Task: estimate the r²SCAN+SOC result for a neutral Sn-on-Pt antisite defect (Sn_Pt) in PtSnS (Pca21) (24-atom cell, chemical potentials of the pure elements) (remark: doubtful: it includes the strain energy of another functional's geometry).
Answer: formation energy 2.70 eV

Task: estimate the DFT (r2SCAN) result for a neutral missing Ga atom (V_Ga) in NbFeNiGa (F-43m) (32-atom cell, chemical potentials of the pure elements) (remark: doubtful).
Answer: formation energy 3.82 eV

Q: What does DFT (r2SCAN) give for a neutral interstitial H atom (H_i) in xenotime-type scandium orthoarsenate (36-atom cell, chemical potentials of the pure elements)?
A: The formation energy is 1.37 eV.

Task: estimate the DFT (LDA) result for a neutral missing Ga atom (V_Ga) (site 2 of 3) in MgY4Ga3 (P4/mmm) (32-atom cell, chemical potentials of the pure elements) (remark: doubtful: it includes the strain energy of another functional's geometry).
Answer: formation energy 2.64 eV

Q: What does optB88-vdW give for a neutral Si-on-Zr antisite defect (Si_Zr) in ZrRu2Si2 (I4/mmm) (25-atom cell, chemical potentials of the pure elements) (remark: doubtful: it includes the strain energy of another functional's geometry)?
A: The formation energy is 3.80 eV.

Task: estimate the DFT (PBEsol) result for a neutral missing Sn atom (V_Sn) in Pd5SnGe (P4/mmm) (28-atom cell, chemical potentials of the pure elements).
Answer: formation energy 3.88 eV

Task: estimate the vdW-DF3-opt1 result for a neutral Ge vacancy (site 2 of 2) in GeSi2 (P2/m) (48-atom cell, Ge-rich) (remark: doubtful: it includes the strain energy of another functional's geometry).
Answer: formation energy 3.32 eV

Q: What does r²SCAN+D3(BJ) give for a neutral In-on-Te antisite (site 2 of 2) in In8Te2Se3S3 (Pm) (32-atom cell, from the pure elements)?
A: The formation energy is 2.37 eV.

Task: estimate the r²SCAN+SOC result for a neutral W-on-Mo antisite in Ta2WMo (Fm-3m) (32-atom cell, from the pure elements).
Answer: formation energy 0.19 eV

Task: estimate the WC result for a neutral Ge vacancy in GeSiO4 (P21/c) (36-atom cell, from the pure elements) (remark: doubtful: it includes the strain energy of another functional's geometry).
Answer: formation energy 11.38 eV

Task: estimate the GAM result for a neutral missing Sb atom (V_Sb) (8-fold site) in CsKSb3 (Fmmm) (30-atom cell, chemical potentials of the pure elements).
Answer: formation energy 1.04 eV

Task: estimate the MACE-MPA-0 (machine-learned potential) result for a neutral missing Ru atom (V_Ru) (next to 8 Si) in Ru8GeSi7 (P4/mmm) (32-atom cell, chemical potentials of the pure elements).
Answer: formation energy 2.26 eV